* β-Si3N4(0001) with 6.0 NH2 and 6.0 NH per nm², reaction N-GaEt2* + N2H4 → N-GaEt(NHNH2)* + C2H6 (co-reactant's ligand exchange; following N-H* + GaEt3 → N-GaEt2* + C2H6; the grafted Ga is bonded to one N and one NH2 of the surface), 1.50 nm² cell: rev-vdW-DF2//r2SCAN+rVV10 (remark: not checked against measurements) reactant adsorption energy (negative if bound) -0.55 eV, ΔE_rxn (separated reactants → separated products) -0.59 eV, overall reaction energy at the most favourable site found (isolated reactants → isolated products) -1.04 eV, reaction energy from isolated reactants to adsorbed products (before desorption) -0.85 eV, energy change on desorption of the product molecule (adsorbed → gas) 0.26 eV
* Si(111), with one H on each top Si atom, etch step Cl2(g) → Cl (on a further Si) + Cl (on a further Si), with the surface's Si-Si and Si-Si parted, and Si-H formed (the first reaction of Cl2 near the Si-Si back bond of (*Si)2SiCl2; once the site has reacted with 1 HCl), 1.15 nm² cell: rev-vdW-DF2//r2SCAN+rVV10 (remark: not checked against measurements) adsorption energy before reaction (negative if bound) -0.26 eV, ΔE from the separated reactants to the product -0.96 eV
* pristine GaP(110) surface, etch step CF3I(g) → CF2 (on 1 Ga) + F (on 1 Ga) + I (on 1 P) (CF3I breaking its C-I bond), cell area 1.25 nm²: ωB97M-V//r2SCAN+rVV10 (remark: not checked against measurements) adsorption energy before reaction (negative if bound) -0.57 eV, ΔE from the separated reactants to the product -0.41 eV
* α-cristobalite SiO₂(101) with single silanols (one OH per surface Si) at 4.9 per nm², reaction O-H* + FeCp2 → O-Fe(C5H5)* + CpH (first ligand exchange), surface supercell of 1.63 nm²: HSE06-D3(BJ)//r2SCAN+rVV10 (remark: not checked against measurements) adsorption energy before reaction (negative if bound) -0.78 eV, ΔE_rxn from the separated reactants to the separated products 0.36 eV, reaction energy from separated reactants to separated products, best site found 0.30 eV